DFT results

compound, symmetry, system, theory, remark, result
BaCu2O2, "I4_1/amd, #141", "temperature: 300, mass of: Ba, mass: 87.6", "Boltzmann equation in r2SCAN+U, with Ba's mass set to 87.6", -, "orientation-averaged phonon thermal conductivity at 300 K from the Boltzmann transport equation using r²SCAN+U and a modified mass for one element 2.81 W/(m·K); phonon thermal conductivity κph in the best heat-conducting direction at 300 K with the mass of one atomic species altered (Boltzmann transport, r2SCAN with a Hubbard U correction) 3.00 W/(m·K); lowest directional κL at 300 K (r2SCAN+U, phonon BTE, one element's mass altered) 2.41 W/(m·K); r²SCAN+U Boltzmann-transport phonon thermal conductivity anisotropy factor (maximum/minimum) at 300 K with one element's atomic mass altered 1.25; r2SCAN+U BTE mean phonon thermal conductivity κph at 300 K with no isotope disorder and the mass of one element substituted 2.82 W/(m·K); mean relative phonon linewidth at 300 K (BTE, r2SCAN+U, one element's mass changed) 4.07 %"
tetragonal spinel cobalt manganite, -, "temperature: 300, mass of: O, mass: 55.0", "Boltzmann equation in r2SCAN+U, with O's mass set to 55", without scattering by spins, "orientation-averaged phonon thermal conductivity at 300 K from the Boltzmann transport equation using r²SCAN+U and a modified mass for one element 14.15 W/(m·K); phonon thermal conductivity κph in the best heat-conducting direction at 300 K with the mass of one atomic species altered (Boltzmann transport, r2SCAN with a Hubbard U correction) 16.35 W/(m·K); lowest directional κL at 300 K (r2SCAN+U, phonon BTE, one element's mass altered) 9.73 W/(m·K); r²SCAN+U Boltzmann-transport phonon thermal conductivity anisotropy factor (maximum/minimum) at 300 K with one element's atomic mass altered 1.68; r2SCAN+U BTE mean phonon thermal conductivity κph at 300 K with no isotope disorder and the mass of one element substituted 14.16 W/(m·K); a-axis lattice thermal conductivity at 300 K (BTE, r2SCAN+U, atomic mass of one element modified) 16.35 W/(m·K)"
MgNi4O8, R-3m, "temperature: 300, mass of: Mg, mass: 184.0", "Boltzmann equation in r2SCAN+U, with Mg's mass set to 184", without scattering by spins, "orientation-averaged phonon thermal conductivity at 300 K from the Boltzmann transport equation using r²SCAN+U and a modified mass for one element 19.54 W/(m·K); phonon thermal conductivity κph in the best heat-conducting direction at 300 K with the mass of one atomic species altered (Boltzmann transport, r2SCAN with a Hubbard U correction) 25.25 W/(m·K); lowest directional κL at 300 K (r2SCAN+U, phonon BTE, one element's mass altered) 8.11 W/(m·K); r²SCAN+U Boltzmann-transport phonon thermal conductivity anisotropy factor (maximum/minimum) at 300 K with one element's atomic mass altered 3.11; r2SCAN+U BTE mean phonon thermal conductivity κph at 300 K with no isotope disorder and the mass of one element substituted 20.81 W/(m·K); a-axis lattice thermal conductivity at 300 K (BTE, r2SCAN+U, atomic mass of one element modified) 25.25 W/(m·K)"
molybdenum triiodide, "P6_3/mcm, #193", "temperature: 300, mass of: I, mass: 79.9", "Boltzmann equation in r2SCAN+U+rVV10, with I's mass set to 79.9", without scattering by spins, "orientation-averaged phonon thermal conductivity at 300 K from the Boltzmann transport equation using r²SCAN+U and a modified mass for one element 2.89 W/(m·K); phonon thermal conductivity κph in the best heat-conducting direction at 300 K with the mass of one atomic species altered (Boltzmann transport, r2SCAN with a Hubbard U correction) 7.52 W/(m·K); lowest directional κL at 300 K (r2SCAN+U, phonon BTE, one element's mass altered) 0.58 W/(m·K); r²SCAN+U Boltzmann-transport phonon thermal conductivity anisotropy factor (maximum/minimum) at 300 K with one element's atomic mass altered 12.94; r2SCAN+U BTE mean phonon thermal conductivity κph at 300 K with no isotope disorder and the mass of one element substituted 2.99 W/(m·K); a-axis lattice thermal conductivity at 300 K (BTE, r2SCAN+U, atomic mass of one element modified) 0.58 W/(m·K)"
MgVO3, "Cmcm, #63", "temperature: 300, mass of: Mg, mass: 50.9", "Boltzmann equation in r2SCAN+U, with Mg's mass set to 50.9", without scattering by spins, "orientation-averaged phonon thermal conductivity at 300 K from the Boltzmann transport equation using r²SCAN+U and a modified mass for one element 11.07 W/(m·K); phonon thermal conductivity κph in the best heat-conducting direction at 300 K with the mass of one atomic species altered (Boltzmann transport, r2SCAN with a Hubbard U correction) 12.46 W/(m·K); lowest directional κL at 300 K (r2SCAN+U, phonon BTE, one element's mass altered) 9.31 W/(m·K); r²SCAN+U Boltzmann-transport phonon thermal conductivity anisotropy factor (maximum/minimum) at 300 K with one element's atomic mass altered 1.34; r2SCAN+U BTE mean phonon thermal conductivity κph at 300 K with no isotope disorder and the mass of one element substituted 11.15 W/(m·K); a-axis lattice thermal conductivity at 300 K (BTE, r2SCAN+U, atomic mass of one element modified) 11.44 W/(m·K)"
Mg2Sn3O8, P63mc, "temperature: 300, mass of: Mg, mass: 65.4", "Boltzmann equation in r2SCAN+U, with Mg's mass set to 65.4", -, "orientation-averaged phonon thermal conductivity at 300 K from the Boltzmann transport equation using r²SCAN+U and a modified mass for one element 8.74 W/(m·K); phonon thermal conductivity κph in the best heat-conducting direction at 300 K with the mass of one atomic species altered (Boltzmann transport, r2SCAN with a Hubbard U correction) 10.21 W/(m·K); lowest directional κL at 300 K (r2SCAN+U, phonon BTE, one element's mass altered) 5.81 W/(m·K); r²SCAN+U Boltzmann-transport phonon thermal conductivity anisotropy factor (maximum/minimum) at 300 K with one element's atomic mass altered 1.76; r2SCAN+U BTE mean phonon thermal conductivity κph at 300 K with no isotope disorder and the mass of one element substituted 8.94 W/(m·K); mean relative phonon linewidth at 300 K (BTE, r2SCAN+U, one element's mass changed) 1.34 %"
Rb2Cu9CdV6O26, Pm, "temperature: 300, mass of: Cd, mass: 63.5", "Boltzmann equation in r2SCAN+U, with Cd's mass set to 63.5", without scattering by spins, "orientation-averaged phonon thermal conductivity at 300 K from the Boltzmann transport equation using r²SCAN+U and a modified mass for one element 1.02 W/(m·K); phonon thermal conductivity κph in the best heat-conducting direction at 300 K with the mass of one atomic species altered (Boltzmann transport, r2SCAN with a Hubbard U correction) 1.34 W/(m·K); lowest directional κL at 300 K (r2SCAN+U, phonon BTE, one element's mass altered) 0.63 W/(m·K); r²SCAN+U Boltzmann-transport phonon thermal conductivity anisotropy factor (maximum/minimum) at 300 K with one element's atomic mass altered 2.13; r2SCAN+U BTE mean phonon thermal conductivity κph at 300 K with no isotope disorder and the mass of one element substituted 1.02 W/(m·K); a-axis lattice thermal conductivity at 300 K (BTE, r2SCAN+U, atomic mass of one element modified) 1.34 W/(m·K)"
FeIrO4, "I4_1md, #109", "temperature: 300, mass of: Ir, mass: 55.9", "Boltzmann equation in r2SCAN+U, with Ir's mass set to 55.9", without scattering by electrons or spins, "orientation-averaged phonon thermal conductivity at 300 K from the Boltzmann transport equation using r²SCAN+U and a modified mass for one element 15.85 W/(m·K); phonon thermal conductivity κph in the best heat-conducting direction at 300 K with the mass of one atomic species altered (Boltzmann transport, r2SCAN with a Hubbard U correction) 16.22 W/(m·K); lowest directional κL at 300 K (r2SCAN+U, phonon BTE, one element's mass altered) 15.67 W/(m·K); r²SCAN+U Boltzmann-transport phonon thermal conductivity anisotropy factor (maximum/minimum) at 300 K with one element's atomic mass altered 1.03; r2SCAN+U BTE mean phonon thermal conductivity κph at 300 K with no isotope disorder and the mass of one element substituted 15.91 W/(m·K); a-axis lattice thermal conductivity at 300 K (BTE, r2SCAN+U, atomic mass of one element modified) 15.67 W/(m·K)"
BiNi2BP2O10, "P2_1/m, #11", "temperature: 300, grain: 20, mass of: Bi, mass: 59.0", "Boltzmann equation in r2SCAN+U, with Bi's mass set to 59", without scattering by spins, "orientation-averaged phonon thermal conductivity at 300 K from the Boltzmann transport equation using r²SCAN+U and a modified mass for one element 3.83 W/(m·K); phonon thermal conductivity κph in the best heat-conducting direction at 300 K with the mass of one atomic species altered (Boltzmann transport, r2SCAN with a Hubbard U correction) 4.29 W/(m·K); lowest directional κL at 300 K (r2SCAN+U, phonon BTE, one element's mass altered) 3.14 W/(m·K); r²SCAN+U Boltzmann-transport phonon thermal conductivity anisotropy factor (maximum/minimum) at 300 K with one element's atomic mass altered 1.37; r2SCAN+U BTE mean phonon thermal conductivity κph at 300 K with no isotope disorder and the mass of one element substituted 3.86 W/(m·K); a-axis lattice thermal conductivity at 300 K (BTE, r2SCAN+U, atomic mass of one element modified) 4.23 W/(m·K)"
wolframite nickel tungstate, -, "temperature: 300, mass of: W, mass: 58.7", "Boltzmann equation in r2SCAN+U, with W's mass set to 58.7", without scattering by spins, "orientation-averaged phonon thermal conductivity at 300 K from the Boltzmann transport equation using r²SCAN+U and a modified mass for one element 10.85 W/(m·K); phonon thermal conductivity κph in the best heat-conducting direction at 300 K with the mass of one atomic species altered (Boltzmann transport, r2SCAN with a Hubbard U correction) 14.34 W/(m·K); lowest directional κL at 300 K (r2SCAN+U, phonon BTE, one element's mass altered) 8.43 W/(m·K); r²SCAN+U Boltzmann-transport phonon thermal conductivity anisotropy factor (maximum/minimum) at 300 K with one element's atomic mass altered 1.70; r2SCAN+U BTE mean phonon thermal conductivity κph at 300 K with no isotope disorder and the mass of one element substituted 10.96 W/(m·K); a-axis lattice thermal conductivity at 300 K (BTE, r2SCAN+U, atomic mass of one element modified) 9.80 W/(m·K)"
double perovskite La2NiTiO6, -, "temperature: 300, mass of: O, mass: 64.0", "Boltzmann equation in r2SCAN+U, with O's mass set to 64", without scattering by spins, "orientation-averaged phonon thermal conductivity at 300 K from the Boltzmann transport equation using r²SCAN+U and a modified mass for one element 3.24 W/(m·K); phonon thermal conductivity κph in the best heat-conducting direction at 300 K with the mass of one atomic species altered (Boltzmann transport, r2SCAN with a Hubbard U correction) 3.51 W/(m·K); lowest directional κL at 300 K (r2SCAN+U, phonon BTE, one element's mass altered) 3.04 W/(m·K); r²SCAN+U Boltzmann-transport phonon thermal conductivity anisotropy factor (maximum/minimum) at 300 K with one element's atomic mass altered 1.15; r2SCAN+U BTE mean phonon thermal conductivity κph at 300 K with no isotope disorder and the mass of one element substituted 3.25 W/(m·K); a-axis lattice thermal conductivity at 300 K (BTE, r2SCAN+U, atomic mass of one element modified) 3.51 W/(m·K)"
elpasolite Rb2NaCuF6, -, "temperature: 300, mass of: Rb, mass: 39.1", "Boltzmann equation in r2SCAN+U, with Rb's mass set to 39.1", without scattering by spins, "orientation-averaged phonon thermal conductivity at 300 K from the Boltzmann transport equation using r²SCAN+U and a modified mass for one element 2.48 W/(m·K); phonon thermal conductivity κph in the best heat-conducting direction at 300 K with the mass of one atomic species altered (Boltzmann transport, r2SCAN with a Hubbard U correction) 2.48 W/(m·K); lowest directional κL at 300 K (r2SCAN+U, phonon BTE, one element's mass altered) 2.48 W/(m·K); r²SCAN+U Boltzmann-transport phonon thermal conductivity anisotropy factor (maximum/minimum) at 300 K with one element's atomic mass altered 1.00; r2SCAN+U BTE mean phonon thermal conductivity κph at 300 K with no isotope disorder and the mass of one element substituted 2.49 W/(m·K); a-axis lattice thermal conductivity at 300 K (BTE, r2SCAN+U, atomic mass of one element modified) 2.48 W/(m·K)"